First-principles data

[r²SCAN] amorphous In-Zn-O with In:Zn = 1:2, In atom (with a share of the trapped electrons; neighbours O at 2.11, 2.17, 2.20 and 2.20 Å; nearest metal Zn at 3.02 Å; 2.08 Å from the defect) at an O vacancy (charge 0; the missing O was bonded to 2 In and 2 Zn; nearest metals Zn at 1.7 Å, In at 2.1 Å, In at 2.1 Å, Zn at 2.7 Å and Zn at 3.3 Å) (remark: a learned potential made the glass; it may ionize in a larger cell): sphere-projected s population difference for the same atom (defective minus defect-free) = 0.08
[r²SCAN] amorphous InGaZnO_x (In/Ga/Zn molar ratio 3/2/1), Ga atom (with a share of the trapped electrons; neighbours O at 1.88, 1.91 and 1.93 Å; nearest metal In at 2.96 Å; 1.59 Å from the defect) at an O vacancy (charge 0; the missing O was bonded to 3 In and 1 Ga; nearest metals Ga at 1.6 Å, In at 2.0 Å, In at 2.6 Å, In at 2.6 Å and In at 3.6 Å) (remark: a learned potential made the glass): sphere-projected s population difference for the same atom (defective minus defect-free) = 0.09
[r²SCAN] amorphous InGaZnO_x (In/Ga/Zn molar ratio 10/1/1), In atom (with a share of the trapped electrons; neighbours O at 2.06, 2.14, 2.15 and 2.45 Å; nearest metal In at 2.85 Å; 2.05 Å from the defect) at an O vacancy (charge 0; the missing O was bonded to 3 In and 1 Zn; nearest metals In at 2.1 Å, In at 2.1 Å, Zn at 2.6 Å, In at 2.9 Å and Zn at 3.7 Å) (remark: a learned potential made the glass): sphere-projected s population difference for the same atom (defective minus defect-free) = 0.07
[r²SCAN] amorphous InGaZnO_x (In/Ga/Zn molar ratio 4/1/1), In atom (with a share of the trapped electrons; neighbours O at 2.06, 2.21, 2.25 and 2.29 Å; nearest metal In at 2.87 Å; 1.88 Å from the defect) at an O vacancy (charge 0; the missing O was bonded to 3 In and 1 Zn; nearest metals In at 1.9 Å, In at 2.2 Å, Zn at 2.5 Å, In at 2.6 Å and Ga at 3.2 Å) (remark: a learned potential made the glass): sphere-projected s population difference for the same atom (defective minus defect-free) = 0.13
[r²SCAN] amorphous In-Ga-O with In:Ga = 1:2, In atom (with a share of the trapped electrons; neighbours O at 2.11, 2.13, 2.15, 2.56 and 2.64 Å; nearest metal Ga at 2.71 Å; 1.66 Å from the defect) at an O vacancy (charge 0; the missing O was bonded to 1 In and 2 Ga; nearest metals Ga at 1.6 Å, In at 1.7 Å, Ga at 1.9 Å, Ga at 3.0 Å and Ga at 3.4 Å) (remark: a learned potential made the glass): sphere-projected s population difference for the same atom (defective minus defect-free) = 0.10
[r²SCAN] amorphous Ga-Zn-O with Ga:Zn = 1:2, Ga atom (with a share of the trapped electrons; neighbours O at 1.83, 1.89 and 1.96 Å; nearest metal Zn at 2.55 Å; 1.4 Å from the defect) at an O vacancy (charge 0; the missing O was bonded to 1 Ga and 3 Zn; nearest metals Ga at 1.4 Å, Zn at 1.6 Å, Zn at 2.2 Å, Zn at 2.3 Å and Zn at 3.2 Å) (remark: a learned potential made the glass): sphere-projected s population difference for the same atom (defective minus defect-free) = 0.10
[r²SCAN] low-density amorphous InGaZnO₄ (5.24 g/cm³), In atom (with a share of the trapped electrons; neighbours O at 2.06, 2.14 and 2.17 Å; nearest metal In at 2.84 Å; 1.57 Å from the defect) at an O vacancy with one H 4.2 Å away (charge -1; as H on metal; the missing O was bonded to 2 In and 1 Zn; the metals nearest to the vacant site are In at 1.6 Å, In at 1.8 Å, Zn at 2.2 Å, Zn at 2.6 Å and In at 3.4 Å) (remark: a learned potential made the glass; metals trap two of the electrons, and in HSE06 such forms are almost never as stable as charge +1): sphere-projected s population difference for the same atom (defective minus defect-free) = 0.14
[r²SCAN] amorphous InGaZnO_x (In/Ga/Zn molar ratio 2/1/3), In atom (with a share of the trapped electrons; neighbours O at 2.14, 2.16, 2.22 and 2.56 Å; nearest metal Zn at 2.81 Å; 1.44 Å from the defect) at an O vacancy (charge 0; the missing O was bonded to 1 In and 3 Zn; nearest metals In at 1.4 Å, Zn at 1.9 Å, Zn at 2.0 Å, Zn at 2.2 Å and Zn at 3.2 Å) (remark: a learned potential made the glass): sphere-projected s population difference for the same atom (defective minus defect-free) = 0.15
[r²SCAN] amorphous Ga-Zn-O with Ga:Zn = 1:1, Zn atom (with a share of the trapped electrons; neighbours O at 1.99, 2.03 and 2.13 Å; nearest metal Zn at 2.63 Å; 1.54 Å from the defect) at an O vacancy (charge 0; the missing O was bonded to 1 Ga and 3 Zn; nearest metals Zn at 1.5 Å, Zn at 1.6 Å, Zn at 1.9 Å, Ga at 1.9 Å and Zn at 3.7 Å) (remark: a learned potential made the glass): sphere-projected s population difference for the same atom (defective minus defect-free) = 0.04
[r²SCAN] amorphous InGaZnO_x (In/Ga/Zn molar ratio 1/3/2), Ga atom (with a share of the trapped electrons; neighbours O at 1.88, 1.88 and 1.90 Å; nearest metal Zn at 2.49 Å; 1.61 Å from the defect) at an O vacancy with one H 3.6 Å away (charge -1; as H on metal; the missing O was bonded to 1 Ga and 3 Zn; the metals nearest to the vacant site are Zn at 1.2 Å, Ga at 1.6 Å, Zn at 2.4 Å, Ga at 3.0 Å and Ga at 3.5 Å) (remark: a learned potential made the glass; metals trap two of the electrons, and in HSE06 such forms are almost never as stable as charge +1): sphere-projected s population difference for the same atom (defective minus defect-free) = 0.07